Simulation summary

aluminum niobium nitride (AlNb2N3) (space group P6_3/mmc, no. 194) was studied in r2SCAN meta-GGA, where its rigidity modulus equals 235 GPa and its Young's modulus E equals 564 GPa.

Within r²SCAN+U, Cu3Ge2O12Ta2 (space group Pn-3, no. 201) is found to have a rigidity modulus of 130 GPa and a Young's modulus E of 330 GPa.

B12Mg8O25Te (space group P-43m, no. 215) was studied in r2SCAN meta-GGA, where its rigidity modulus equals 79 GPa and its Young's modulus E equals 207 GPa.

Within r²SCAN+rVV10, cadmium zinc telluride (Cd3ZnTe4) (space group I-42m, no. 121) is found to have a rigidity modulus of 16 GPa and a Young's modulus E of 42 GPa.

Within r2SCAN meta-GGA, the Co-Ni-Pt compound Co3NiPt5 (space group I4mm, no. 107) is found to have a rigidity modulus of 101 GPa and a Young's modulus E of 265 GPa.

SiO2 (silica) (space group Ia-3d, no. 230) was studied in r2SCAN meta-GGA, where its rigidity modulus equals 30 GPa and its Young's modulus E equals 81 GPa. Experiment gives SiO2 (amorphous, fused quartz) a Young's modulus of 72.4 GPa. Experiment gives SiO2 (amorphous, fused silica) a shear modulus of 31.2 GPa (listed as c44 of the isotropic solid).

Within r2SCAN meta-GGA, the Sc-Co-Sn compound Sc12Co6Sn (space group Im-3, no. 204) is found to have a rigidity modulus of 44 GPa and a Young's modulus E of 112 GPa.

Sc2SiTe (space group R-3m, no. 166) was studied in DFT (PBEsol), where its rigidity modulus equals 41 GPa and its Young's modulus E equals 103 GPa.

Within r2SCAN meta-GGA, Al2CdP4Si (space group Pc, no. 7) is found to have a rigidity modulus of 46 GPa and a Young's modulus E of 117 GPa.

Within r²SCAN+rVV10, mercury cadmium telluride (HgCdTe2) (space group P4_2/m, no. 84) is found to have a rigidity modulus of 7 GPa and a Young's modulus E of 18 GPa.

cadmium zinc chloride (Cd3Zn7Cl16) (space group Pm, no. 6) was studied in r²SCAN+rVV10, where its rigidity modulus equals 10 GPa and its Young's modulus E equals 26 GPa.

CuIn3Na4S12Sc2Zr (space group C2/m, no. 12) was studied in r²SCAN+rVV10, where its rigidity modulus equals 32 GPa and its Young's modulus E equals 81 GPa.

Al2C35OSi34 (space group Pmm2, no. 25) was studied in r2SCAN meta-GGA, where its rigidity modulus equals 193 GPa.

Within r²SCAN+rVV10, BrO2V (space group P2_1/m, no. 11) is found to have a rigidity modulus of 18 GPa and a Young's modulus E of 45 GPa.

Within r2SCAN meta-GGA, Li2O12RbSi4Ta (space group C2, no. 5) is found to have a rigidity modulus of 42 GPa and a Young's modulus E of 105 GPa.

Within r²SCAN+rVV10, AgAlSSe3Zn2 (space group Cm, no. 8) is found to have a rigidity modulus of 24 GPa and a Young's modulus E of 65 GPa.

magnesium cobalt boride (MgCo3B2) (space group P6/mmm, no. 191) was studied in r2SCAN meta-GGA, where its rigidity modulus equals 126 GPa and its Young's modulus E equals 317 GPa.

Within r²SCAN+rVV10, Bi4STe5 (space group Cm, no. 8) is found to have a rigidity modulus of 18 GPa and a Young's modulus E of 45 GPa.

Within r2SCAN meta-GGA, titanium nitride (Ti9N7) (space group P-1, no. 2) is found to have a rigidity modulus of 138 GPa and a Young's modulus E of 347 GPa.

Within r²SCAN+rVV10, GeSb2Se4 (space group R3m, no. 160) is found to have a rigidity modulus of 23 GPa and a Young's modulus E of 57 GPa.

calcium aluminum germanide (Ca7Al4Ge6) (space group C2/m, no. 12) was studied in r2SCAN meta-GGA, where its rigidity modulus equals 37 GPa and its Young's modulus E equals 90 GPa.

the Co-Nb-Al compound Co2NbAl (space group Cmcm, no. 63) was studied in r2SCAN meta-GGA, where its rigidity modulus equals 99 GPa and its Young's modulus E equals 254 GPa.

Within r2SCAN meta-GGA, AsSSc2 (space group R-3m, no. 166) is found to have a rigidity modulus of 66 GPa and a Young's modulus E of 160 GPa.

Hf2ZnSb3 (space group P-4m2) was studied in r2SCAN meta-GGA, where its rigidity modulus equals 55 GPa and its Young's modulus E equals 139 GPa.

Within r2SCAN meta-GGA, Y5CSe4 (space group I4/m) is found to have a rigidity modulus of 50 GPa and a Young's modulus E of 125 GPa.

Within r²SCAN+rVV10, sodium molybdenum selenide (NaMo3Se3) (space group Pnma, no. 62) is found to have a rigidity modulus of 16 GPa and a Young's modulus E of 42 GPa.

thallium lanthanum chloride (Tl2LaCl5) (space group Pnma, no. 62) was studied in r²SCAN+rVV10, where its rigidity modulus equals 11 GPa and its Young's modulus E equals 30 GPa.

LiZnN (space group F-43m) was studied in r2SCAN meta-GGA, where its rigidity modulus equals 95 GPa and its Young's modulus E equals 229 GPa.

Within r2SCAN meta-GGA, the Ti-Al compound Ti5Al7 (space group C2/m, no. 12) is found to have a rigidity modulus of 81 GPa and a Young's modulus E of 198 GPa.

Dy2O3 (space group Pnma) was studied in r2SCAN meta-GGA, where its rigidity modulus equals 78 GPa and its Young's modulus E equals 202 GPa. When Dy2O3 (Ia-3) is measured, the shear modulus is 65 GPa (ceramic, 298 K, extrapolated to zero porosity) and the Young's modulus is 160 GPa (ceramic).

Within r2SCAN meta-GGA, yttrium nickel rhodium antimonide (Y3Ni2RhSb3) (space group Imm2, no. 44) is found to have a rigidity modulus of 51 GPa and a Young's modulus E of 132 GPa.

Hf5MgN10TaTi (space group Cm, no. 8) was studied in r2SCAN meta-GGA, where its rigidity modulus equals 109 GPa and its Young's modulus E equals 275 GPa.